Task: estimate the r2SCAN and HSE06 result for trigonal ZnMnS2 (P3m1).
Answer: electronic permittivity 5.09, ionic permittivity 2.89, refractive index 2.26, birefringence 0.005, reflectance below the gap 0.149 and electronic polarisability 11.3 Å³ per formula unit

Task: estimate the HSE06 result for orthorhombic ZrSnS3 (Pnma).
Answer: electronic permittivity 7.93, refractive index 2.82, birefringence 0.221, reflectance below the gap 0.227 and electronic polarisability 20.0 Å³ per formula unit

Task: estimate the r2SCAN and HSE06 result for tetragonal Sr3CoON2 (P4/mmm).
Answer: electronic permittivity 4.99, ionic permittivity 11.9, refractive index 2.23, birefringence 0.072, reflectance below the gap 0.146 and electronic polarisability 17.3 Å³ per formula unit

Q: What does r2SCAN+U and HSE06 give for triclinic Na4CoO4 (P-1)?
A: The electronic permittivity is 3.04, the ionic permittivity is 3.80, the refractive index is 1.74, the birefringence is 0.033, the reflectance below the gap is 0.073 and the electronic polarisability is 11.7 Å³ per formula unit.

Q: What does HSE06 give for orthorhombic strontium aluminate (SrAl2O4) (Ama2)?
A: The electronic permittivity is 2.68, the refractive index is 1.64, the birefringence is 0.007, the reflectance below the gap is 0.058 and the electronic polarisability is 8.25 Å³ per formula unit.
Measurements on SrAl2O4 (P21) find a refractive index of 1.649 (at 589 nm, least principal value).

Q: What does HSE06 give for orthorhombic La2HfO5 (Cmcm)?
A: The electronic permittivity is 3.55, the refractive index is 1.88, the birefringence is 0.041, the reflectance below the gap is 0.094 and the electronic polarisability is 15.4 Å³ per formula unit.

Q: What does r²SCAN give for orthorhombic sodium tetrafluoroaluminate (NaAlF4) (Cmcm)?
A: The electronic permittivity is 1.83, the refractive index is 1.35, the birefringence is 0.005, the reflectance below the gap is 0.022, the electronic polarisability is 3.65 Å³ per formula unit and the highest polar longitudinal frequency is 751 cm-1.

Task: estimate the HSE06 result for pyroxene SrCoGe2O6.
Answer: electronic permittivity 3.34, refractive index 1.83, birefringence 0.038, reflectance below the gap 0.086 and electronic polarisability 13.2 Å³ per formula unit